Calculated properties

L12 Pd3Ti [Pm-3m, no. 221], platinum dopant on a titanium site (Pt_Ti), 1 in 8
functional: DFT (r2SCAN)
remark: doubtful: the average over energy may be far from the value at the Fermi level itself, and can even change the other way
average DOS within approximately ±0.4 eV of the Fermi level: 0.479 states/eV per atom

hexagonal CoCuSn2 intermetallic [P-6m2, no. 187], neutral vacant cobalt site (Va_Co), 32-atom cell, from the pure elements
functional: DFT (r2SCAN)
defect formation energy: 0.12 eV

monoclinic Hg3S4Te4Zn5 [Pm, no. 6], neutral vacant mercury site (Va_Hg) (next to 4 S), 32-atom cell, from the pure elements
functional: rev-vdW-DF2
remark: doubtful: it includes the strain energy of another functional's geometry
defect formation energy: 1.29 eV

Ga2Se2Te [I41md], Sb substituting for Se, 1 in 12
functional: MACE-MPA-0 (machine-learned potential)
substitution energy: 1.62 eV

MoCr, (010) film, about 11 Å thick ({110} on the underlying cubic axes), with Ta for the outermost Cr
functional: DFT-PBEsol
average DOS within approximately ±0.2 eV of the Fermi level: 0.859 states/eV per atom

monoclinic O8SiTiZr2 [Pm, no. 6]
functional: DFT (r2SCAN)
remark: doubtful
electron effective mass m*: 5.87 m_0

orthorhombic HfNb2Sb (hafnium niobium antimonide) [Cmcm, no. 63], (0 0 1) surface, 5.3 Å film
functional: AM05
E_vac − E_F: 3.42 eV

tetragonal AsAuO4 [I-4, no. 82]
functional: r²SCAN+D3(BJ)
hole eff. mass (directional harmonic avg.): 3.607 m_0

Cu4In2SnBi [Pmm2]
functional: MACE-MPA-0 (machine-learned potential)
enthalpy of formation: 0.04 eV atom⁻¹

orthorhombic CdZn2S3 (cadmium zinc sulfide) [Imm2, no. 44], (1 0 0) surface, 5.8 Å film
functional: rev-vdW-DF2
ionization potential: 6.08 eV

HfAg4Zn5 [P4/mmm], (110) surface, 4.3 Å film
functional: r²SCAN+D3(BJ)-ATM
remark: doubtful
average DOS within approximately ±0.2 eV of the Fermi level: 0.402 states/eV per atom

Ca3Ag3As2Sb [P31m]
functional: vdW-DF-cx
computed gap between the highest occupied and lowest unoccupied levels: 0.134 eV